Calculated properties

Zr3Si5C8 in P3m1 by r²SCAN -> mh* (harmonic average over directions) 0.388 m₀
Nb4Li3NaO12 in Im-3m, #229 by GGA-PBEsol (remark: doubtful) -> mh* (harmonic average over directions) 1.607 m₀
HgYCsSe3 in Cmcm, #63, +1.5% strain along the [010] axis, no transverse cell relaxation by TASK (remark: doubtful) -> mh* (harmonic average over directions) 0.596 m₀
ZrO2 in P3121, on the lattice of TiO2 by GGA-PBEsol -> mh* (harmonic average over directions) 2.737 m₀
silver gallium disulfide in P3m1, #156, +3% strain along the [11-20] axis, no transverse cell relaxation by DFT-LDA (remark: doubtful) -> mh* (harmonic average over directions) 0.543 m₀
CdGeIn2O5 in P3m1, on the lattice of CdGeGa2O5 by r2SCAN+rVV10 (remark: doubtful) -> mh* (harmonic average over directions) 1.310 m₀
β-TaNO, pressure: 15 GPa by GGA-PBEsol -> mh* (harmonic average over directions) 1.305 m₀
AlHg2LiSe4 in I-4, #82 by vdW-DF3-opt2 -> mh* (harmonic average over directions) 0.308 m₀
LuLa3Mg2O8 in Amm2, #38 by GGA-PBEsol -> mh* (harmonic average over directions) 1.831 m₀
Mg4KPAs2 in P4/mmm, #123, pressure: 4 GPa by DFT-LDA (remark: doubtful) -> mh* (harmonic average over directions) 0.539 m₀
Pb4SSe2Te in I-42m by r²SCAN (remark: doubtful) -> mh* (harmonic average over directions) 0.574 m₀
Hf3Br2Cl4 in P3m1, -2.25% biaxial strain in the (0001) plane, other dimensions held by rev-vdW-DF2 -> mh* (harmonic average over directions) 0.538 m₀, avg. in-plane stress (+ = tension) -4.310 GPa
W2S3Se in Cm, #8, (100)-plane biaxial strain: +2.4% by r2SCAN+D3(BJ) -> mh* (harmonic average over directions) 0.606 m₀, strain energy 18.29 meV per atom, avg. in-plane stress (+ = tension) 6.420 GPa
NaLiWO4 in I-4 by HSE (remark: doubtful) -> mh* (harmonic average over directions) 6.641 m₀
C10H10Cl6IN2P in C2/m, #12 by r2SCAN+D4 (remark: doubtful) -> mh* (harmonic average over directions) 2.014 m₀
In3ScO6 in R-3 by TPSS -> mh* (harmonic average over directions) 2.117 m₀
C7H6Cl4N2O2 in Cc, #9, pressure: 2 GPa by rVV10 (remark: doubtful: two programs disagree under rVV10) -> mh* (harmonic average over directions) 5.219 m₀
Hf2TiSiO8 in Cmm2 by r²SCAN -> mh* (harmonic average over directions) 2.250 m₀
CaGa2Se2Te2 in Cccm, +1.2% biaxial strain in the (001) plane by r²SCAN -> mh* (harmonic average over directions) 0.562 m₀, strain energy 2.102 meV per atom, avg. in-plane stress (+ = tension) 0.954 GPa
HfZnO3 in R-3, #148 by mTASK (remark: doubtful) -> mh* (harmonic average over directions) 1.593 m₀
C4H9PO4S in Pc, #7 by rVV10 -> mh* (harmonic average over directions) 1.815 m₀
Sn4Se3Te in Pm by HLE17 -> mh* (harmonic average over directions) 0.413 m₀
silicon(IV) oxide in P4_2/mnm, #136, at the lattice parameters of GeO2 by GLLB-SC -> mh* (harmonic average over directions) 1.583 m₀
NiWO4 in P2/c by GGA-PBEsol (remark: doubtful) -> mh* (harmonic average over directions) 1.592 m₀
Pb2Li2STeF2 in P4mm by TASK -> mh* (harmonic average over directions) 0.515 m₀, median optical excitation energy 6.094 eV
C5H8BrIN2OTe in P-1 by PBEsol+D3(BJ) (remark: doubtful) -> mh* (harmonic average over directions) 3.425 m₀
tin(II) oxide in Cmce, #64, pressure: 2 GPa by rev-vdW-DF2 -> mh* (harmonic average over directions) 0.901 m₀
ScLuH2ClI3 in P3m1, #156 by rVV10 (remark: doubtful: two programs disagree under rVV10) -> mh* (harmonic average over directions) 1.727 m₀
C6H7BrO3 in P1, #1 by HLE17 (remark: doubtful) -> mh* (harmonic average over directions) 5.685 m₀
alpha-tungstia in P4/nmm, #129 by r²SCAN (remark: doubtful) -> mh* (harmonic average over directions) 1.615 m₀
Na2AuGaF6 in C2/m, +1% biaxial strain in the (100) plane by r²SCAN (remark: doubtful) -> mh* (harmonic average over directions) 5.172 m₀
AlAgMg2Te4 in I-42m, #121, -1.5% biaxial strain parallel to (100), zero out-of-plane strain by GGA-PBEsol -> mh* (harmonic average over directions) 0.376 m₀, strain energy 4.155 meV per atom, avg. in-plane stress (+ = tension) -1.438 GPa